{"formula": "oxygen interstitial near the heterointerface of an amorphous HfO2 film on amorphous InGa3Zn2O8", "case": "d = 0.3 Å into a-InGa3Zn2O8 (interface 1), coordination 1 O + 2 Zn for charge +1 and 2 Hf + 2 Zn for charge -2", "xc": "DFT-r2SCAN", "remark": "one site in one model; the glass itself may hold the carrier; includes a wider rearrangement of the stack; the same calculation in HSE06 missed its lab check", "ε(0/-2) − E_VBM, a-InGa3Zn2O8 [eV]": 1.11}